When Hf2LuCo9 [R-3m] is calculated with r²SCAN, the magnetization M is 0.95 μB/atom.